| Compound | Space group | System | Method | Remark | Result |
|---|---|---|---|---|---|
| Sm-doped antipolar orthorhombic Pbca HfO₂ with 18.8% Sm on the cation sites and 4.69% charge-compensating O vacancies on the O sites | - | unstressed, disorder represented by a single Hf₂₆Sm₆O₆₁ quasirandom cell | r²SCAN+rVV10 | a more distorted form of the stress-free antipolar phase is lower | mean qB(Sm) 2.20 e; mean qB(Hf) 2.71 e; mean qB(O) -1.37 e |
| half-Heusler MgCuSn | - | - | TASK | not checked against measurements | AFS (sum of spin-up and spin-down) 28.5 Å⁻²; ⟨vF⟩ 11.5 ×10⁵ m/s; g(EF), electronic density of states per atom at the Fermi level 0.315 states/(eV atom) |
| Cu3Sn | P63/mmc | averaged over orientations, single crystal with fully diffuse surfaces | RPBE + a Boltzmann size-effect model | not checked against measurements; its bulk resistivity comes from a calculation that missed its lab check | 295 K resistivity of a square nanowire, 5 nm × 5 nm cross-section 29.1 uOhm cm; 295 K resistivity of a square nanowire, 10 nm × 10 nm cross-section 18.7 uOhm cm; 295 K resistivity of a square nanowire, 20 nm × 20 nm cross-section 13.4 uOhm cm; 295 K resistivity of a square nanowire, 50 nm × 50 nm cross-section 10.3 uOhm cm |
| the gas-phase reaction SnMe3Br → SnMe3 + Br | - | - | a collision-limit estimate on CCSD(T)//PBE0-D3(BJ) | not checked against measurements | log10 of the upper limit to the high-pressure-limit rate constant (s⁻¹) at 200 °C -23.1; log10 of the upper limit to the high-pressure-limit rate constant (s⁻¹) at 300 °C -16.2; log10 of the upper limit to the high-pressure-limit rate constant (s⁻¹) at 400 °C -11.3 |
| O vacancy at the 180° domain boundary on the (010) plane in polar Pca2₁ HfO₂ | - | same tetragonal distortion in both domains, no polar-layer offset, q = +2, defect at nonpolar parent coordinates (0.25, 0.75, 0.25), 3-coordinate O site, 106 Å² of DW per defect, DW motion without O leaving its cation tetrahedron | r²SCAN on r²SCAN+rVV10 geometries | not checked against measurements | domain-wall motion barrier without the defect, for the same wall area 0.560 eV |
| GeS₂ with an amorphous structure | - | reaction S-S + HF → S-F + H-S of one molecule with one S-S bond, at one 2.05 Å bond picked as typical, with the attacked S bonded to 1 S and 1 Ge, and the leaving S to 2 S at an angle of 107° to the bond | r²SCAN+rVV10 | barely checked against measurements; a learned potential made the glass; other bonds change too; probably about 0.2 eV too low, to judge by coupled cluster on molecules; the highest of 2 saddles; a higher saddle may lie on the way | energy of the transition state with respect to the separated reactants (free molecule and glass) 2.27 eV; reaction barrier measured from the molecule's most stable state beside the bond 2.63 eV |
| Ti-substituted Hf₀.₅Zr₀.₅O₂ with the tetragonal P42/nmc structure and an Ti cation fraction of 6.25% | - | in-plane cell vectors of the polar phase's (111) plane scaled by -1% biaxial strain, own orientation of lowest energy, one special quasi-random Hf₁₅Zr₁₅Ti₂O₆₄ cell | r2SCAN | not checked against measurements; the tetragonal cell is distorted, and is tetragonal only on average | pseudocubic short-axis length 5.086 Å; median of the three pseudocubic lattice parameters 5.115 Å; longest pseudocubic lattice parameter 5.260 Å |
| S substituting for Al at the (101)[010] symmetric tilt grain boundary in θ-CuAl2 | - | one solute atom per 0.92 nm² | RPBE | not checked against measurements; a lower structure of the clean boundary exists | effect of solute on work of separation, per solute atom, Rice-Wang (positive = cohesion-enhancing, negative = embrittling), without solute rearrangement to other surface sites -0.81 eV |
| loss of one H atom from adsorbed C₂H₆ to the Rh(111) surface, leaving C₂H₅* and H* | - | - | optB88-vdW//rev-vdW-DF2 | the same calculation in rev-vdW-DF2 missed its lab check | forward barrier Ea,fwd, referenced to the adsorbed reactant 0.68 eV; transition-state level on the energy profile, with the gas-phase reactant as zero 0.33 eV |
| intermediate in the aqueous cleavage of the Si-N bond of SiCl(OH)2-NHSiH3 (a cluster model of nitride with leftover Cl) by OH⁻ | - | 3 further explicit waters, etchant at 1 mol/L, associative path; at this point: adduct | B3LYP-D4/C-PCM | - | interatomic distance r(Si-N) for the bond to the departing group 1.735 Å |
| CH₂NCCH adsorbed on the Ru (101̄1) facet | - | - | rev-vdW-DF2 | this method missed its lab check on binding energies | ΔG_ads (harmonic approximation, 200 °C, 10 Pa) -3.13 eV; ΔG_ads (harmonic approximation, 300 °C, 10 Pa) -2.83 eV; ΔG_ads (harmonic approximation, 400 °C, 10 Pa) -2.52 eV |
| lutetium-doped wurtzite Ga₀.₇₅Sc₀.₂₅N (2.08% of cation sites) | - | unstressed, disorder represented by a single Ga₃₅Sc₁₂LuN₄₈ quasirandom cell | LDA | the same calculation in HSE06 missed its lab check | theoretical energy band gap (counting any defect levels) 2.58 eV |
| β-Si3N4(0001) with 6.0 NH2 and 6.0 NH per nm² | - | band of the Si-N stretch of NH2 bonded to Si (mixed with the motion of the slab's own bonds; one mode per cell) at the reacting site before the step N-H* + SiH2I2 → N-SiH2I* + HI, 1.5 nm² cell | PBEsol | not checked against measurements; rough, from few k-points | IIR per cell (in-plane, x + y) 160 km/mol |
| formation of IrF₅ and SiH₃F from IrF₆ and SiH₃ via gas-phase abstraction | - | - | r²SCAN-D4//ωB97X-D3(BJ) | the same calculation in ωB97M-V missed its lab check on transition metals' reaction enthalpies; a ground state's spin is unsure; strong spin-orbit coupling is left out | molar reaction enthalpy ΔrH at T = 298 K -222.4 kJ/mol |
| bare W(110) | - | reaction HfCp(NMe2)3 → Hf(C5H5)(NMe2)2* + NMe2* (HfCp(NMe2)3 = (cyclopentadienyl)tris(dimethylamido)hafnium) at a full inhibitor layer of diethyl sulfide (bound by Et2S → C2H5S* + C2H5*; 2.7 per nm²), 1.48 nm² cell | r²SCAN+rVV10 | not checked against measurements; a product has no bond to the surface, and might desorb; the inhibitors move aside, over an unknown barrier | reaction energy with the products still adsorbed, referenced to the separated reactants 1.18 eV |
| vacancy-compensated Zn-doped wurtzite AlN (Zn on 6.25% of cation sites, vacancies on 2.08% of N sites) | - | cell relaxed to zero stress, single Al₄₅Zn₃N₄₇ SQS, lowest-energy polarization inversion path found with no imposed uniformity, 48 f.u. | HSE06 on r²SCAN+rVV10 geometries | - | theoretical energy band gap (at the transition state) 2.29 eV |